Simulation summary

H interstitial in low-density amorphous InGaZnO4 (5.53 g/cm³), mean across samples by HISS + transition-state theory with r2SCAN prefactors (remark: a learned potential made the glass; the activation energy is too high, to judge by measurements) -> effective activation energy of defect diffusion, charge state +1, 100 to 400 °C 1.40 eV